dried amorphous SiO2, with strained, exposed Si and 1.4 free OH per nm², reaction O-H* + InMe3 → O-InMe2* + CH4 (first ligand exchange), periodic cell with a 1.45 nm² cross section
functional: r2SCAN+rVV10
remark: may bind too strongly, as part of the slab is held; one patch of a glass that a learned potential made
zero-point vibrational energy (ZPVE) correction to the barrier from the adsorbed state: -0.10 eV
vibrational zero-point contribution to the adsorption energy ΔE_ads in the pre-reaction complex: 0.04 eV